Simulation summary

BEEF-vdW gives W substituting for Ca in CaCuO2 in P4/mmm (25% W) a N(E) within ~0.4 eV of E_F of 0.444 states/eV per atom.
DFT-HSE06 predicts that the neutral point defect V_Bi (5-fold site) in tetragonal Sr2Pd4GeBi3 in P-4m2 (30-atom cell) has a N(E) within ~0.4 eV of E_F of 0.449 states/eV per atom.
DFT (LDA) gives monoclinic Cu4TiSiSe2Te4 in Cm a N(E) within ~0.4 eV of E_F of 0.487 states/eV per atom.
DFT-r2SCAN gives the neutral point defect Pt_Al in tetragonal SrPtAl2Si in I4mm (25-atom cell) a N(E) within ~0.4 eV of E_F of 0.326 states/eV per atom.
r²SCAN+SOC gives cubic W3Mo5 in Im-3m a N(E) within ~0.4 eV of E_F of 0.519 states/eV per atom.
DFT-PBEsol gives cubic Ti6IrBi in Pm-3 a N(E) within ~0.4 eV of E_F of 1.175 states/eV per atom.
OFR2 gives the point defect Se_Cl in tetragonal UNCl in P4/nmm (25% Se) a N(E) within ~0.4 eV of E_F of 1.080 states/eV per atom, a spin polarisation near the Fermi level of 97.79 %, a total spin moment per cell of 7 Bohr magnetons and a max. atomic spin moment m_s of 1.836 Bohr magnetons.
WC gives tetragonal La2Ir4InGa3 in P-4m2 a N(E) within ~0.4 eV of E_F of 0.494 states/eV per atom.
HSE12 predicts that the neutral point defect V_Nb (site 1 of 2) in orthorhombic TaNb2WP4 in Pmm2 (32-atom cell) (remark: doubtful: the average over energy may be far from the value at the Fermi level itself, and can even change the other way) has a N(E) within ~0.4 eV of E_F of 0.226 states/eV per atom.
MS-B86bl predicts that the point defect Bi_Hf in monoclinic Hf2Zr5NbN8 in P2/m (1 in 4) has a N(E) within ~0.4 eV of E_F of 0.299 states/eV per atom.
DFT-HSE06 predicts that the point defect In_Si (next to 4 Mo, 6 Si and 2 W) in orthorhombic W2TiMoSi4 in Pmm2 (1 in 16) has a N(E) within ~0.4 eV of E_F of 0.360 states/eV per atom.
rVV10 gives orthorhombic MoCl3Br in Immm a N(E) within ~0.4 eV of E_F of 0.602 states/eV per atom and an ω_max(Γ) of the simulation cell of 364.6 1/cm.